Computed values

| Formula | Symmetry | System | Functional | Remark | Result |
|---|---|---|---|---|---|
| gallium(III) nitride (GaN) | P6_3mc | Ga primary knock-on atom (PKA), wurtzite, coordinated by 4 N, 192-atom supercell at 0 K, recoil direction about 3° from [0001] and 3° from the direction to a bonded neighbor, impact parameter 0.1 Å with the N atom 1.9 Å ahead, single trajectory at a recoil energy of 42.8 eV | r²SCAN molecular dynamics | - | kinetic energy of the struck atom (at 5.17 fs) 36.87 eV; kinetic energy of the struck atom (at 8.34 fs) 24.86 eV; kinetic energy of the struck atom (at 11.91 fs) 15.69 eV; kinetic energy of the struck atom (at 17.6 fs) 11.39 eV; kinetic energy of the struck atom (at 25.89 fs) 7.89 eV; kinetic energy of the struck atom (at 38.15 fs) 0.84 eV |
| gallium antimonide (GaSb) | F-43m | Sb primary knock-on atom (PKA), primary knock-on atom with 4 bonds to Ga, given 15.7 eV of kinetic energy roughly 3° from [110], 33° from head-on with a bonded neighbor, aimed 0.2 Å wide of the Sb atom 4.3 Å ahead, one 144-atom simulation at 0 K | r²SCAN molecular dynamics | - | kinetic energy of the struck atom (at 7.47 fs) 15.01 eV; kinetic energy of the struck atom (at 12.12 fs) 13.84 eV; kinetic energy of the struck atom (at 17 fs) 12.09 eV; kinetic energy of the struck atom (at 25.07 fs) 9.15 eV; kinetic energy of the struck atom (at 34.29 fs) 7.51 eV; kinetic energy of the struck atom (at 50.88 fs) 5.52 eV |
| IGZO (InGaZnO4) | - | O primary knock-on atom (PKA), layered, Ga/Zn-ordered structure, axes b < a < c, bonded to 3 In and 1 Zn, 182-atom cell at 0 K, kicked along [0.04 1 0.49], 31° from pointing at a bonded neighbour, on a line that passes 1.1 Å from the O atom 2.6 Å ahead, one trajectory after a recoil of 20.6 eV | r²SCAN molecular dynamics | may be off, as a trajectory didn't conserve energy well | kinetic energy of the struck atom (at 28.57 fs) 4.92 eV; kinetic energy of the struck atom (at 42.39 fs) 2.23 eV; kinetic energy of the struck atom (at 64.94 fs) 0.45 eV; kinetic energy of the struck atom (at 94.82 fs) 0.11 eV; kinetic energy of the struck atom (at 139.4 fs) 0.39 eV; kinetic energy of the struck atom (at 210.13 fs) 0.25 eV |
| antimony(III) telluride (Sb2Te3) | - | Te primary knock-on atom (PKA), Bi2Te3-type, 3 Sb nearest neighbours, 140 atoms, 0 K, lattice fixed at r2SCAN+rVV10, PKA launched about 3° off [11-20], 42° away from a bonded neighbour, passing 0.2 Å from the Te atom lying 4.3 Å ahead, one run with an 8.29 eV PKA | r²SCAN molecular dynamics | - | kinetic energy of the struck atom (at 77.48 fs) 2.13 eV; kinetic energy of the struck atom (at 120.87 fs) 0.42 eV; kinetic energy of the struck atom (at 180.87 fs) 0.07 eV; kinetic energy of the struck atom (at 263.37 fs) 0.08 eV; kinetic energy of the struck atom (at 390.87 fs) 0.26 eV |
| disilicon dinitride oxide (Si2N2O) | - | N primary knock-on atom (PKA), sinoite structure, axes c < b < a, PKA bonded to 3 Si, 200-atom supercell, 0 K, recoil about 3° off the line of one of its bonds, towards that neighbour, 3° from the nearest bond direction, 167° from the c axis, impact parameter 0.1 Å to the Si atom 1.7 Å ahead, single trajectory at 74 eV PKA energy | r²SCAN molecular dynamics | - | kinetic energy of the struck atom (at 26.08 fs) 5.55 eV; kinetic energy of the struck atom (at 38.86 fs) 2.39 eV; kinetic energy of the struck atom (at 58.28 fs) 0.73 eV; kinetic energy of the struck atom (at 88.49 fs) 0.13 eV; kinetic energy of the struck atom (at 130.7 fs) 0.27 eV; kinetic energy of the struck atom (at 195.63 fs) 0.02 eV |
| molybdenum disulphide (MoS2) | - | Mo primary knock-on atom (PKA), 2H phase, S coordination 6, 150 atoms, 0 K, r2SCAN+rVV10 a and c, Miller-Bravais recoil direction [-0.32 1 -0.68 -0.47], 16° from the nearest bond, impact parameter 0.7 Å relative to the S atom 2.3 Å ahead, one trajectory, recoil energy 22.6 eV | r²SCAN molecular dynamics | - | kinetic energy of the struck atom (at 69.69 fs) 3.10 eV; kinetic energy of the struck atom (at 100.7 fs) 1.22 eV; kinetic energy of the struck atom (at 154.67 fs) 0.54 eV; kinetic energy of the struck atom (at 228.66 fs) 0.64 eV; kinetic energy of the struck atom (at 339.07 fs) 0.28 eV; kinetic energy of the struck atom (at 513.51 fs) 0.74 eV |
| SiC | P63mc | recoiling C atom, 4H polytype, on one of the polytype's inequivalent sites, bonded to 4 Si, 192-atom cell at 0 K, kicked about 3° off [10-10], 59° from pointing at a bonded neighbour, on a line that passes 0.7 Å from the Si atom 3.5 Å ahead, one trajectory after a recoil of 32.6 eV | r²SCAN molecular dynamics | - | kinetic energy of the struck atom (at 2.46 fs) 29.93 eV; kinetic energy of the struck atom (at 3.45 fs) 28.14 eV; kinetic energy of the struck atom (at 4.99 fs) 25.53 eV; kinetic energy of the struck atom (at 7.16 fs) 22.21 eV; kinetic energy of the struck atom (at 10.71 fs) 17.35 eV; kinetic energy of the struck atom (at 16.41 fs) 6.78 eV |
| ordered In0.5Ga0.5As | - | Ga primary knock-on atom (PKA), ZB with CuAu ordering, 4 As nearest neighbours, 144-atom cell, 0 K, PKA direction [-0.61 -1 0.69], 12° off the nearest-neighbour bond, straight-line miss distance 0.5 Å at the As atom 2.4 Å ahead, single run at 15.7 eV | r²SCAN molecular dynamics | - | kinetic energy of the struck atom (at 650.39 fs) 0.03 eV; kinetic energy of the struck atom (at 980.39 fs) 0.02 eV |